MgZnSe2 (P3m1), at 1.5 GPa by r2SCAN → calculated minimum vertical band gap 2.343 eV
trigonal CsLiHgF6 (P3m1, trigonal) by r2SCAN (remark: doubtful: two programs disagree under PBEsol) → length of lattice vector c 5.753 angstrom